Crystal	Symmetry	System	Functional	Remark	Result
Zr4TiAg	P4/mmm	-	optB88-vdW	-	energy of formation -0.02 eV/atom
ScZrGa	I4mm	-	OFR2	-	density of states within about 0.2 eV of the Fermi level 0.693 states/eV per atom; mean Fermi velocity 3.403 10⁵ m/s
Ta2Pd	P4/nmm	+0.75% shear strain between [001] and [100]	r2SCAN+D3(BJ)	-	density of states within about 0.2 eV of the Fermi level 0.771 states/eV per atom; energy relative to the unstrained cell 0.278 meV/atom; shear stress 0.715 GPa
SiC3O8	C2	-	TM	doubtful	mean electron mass 1.74 m_e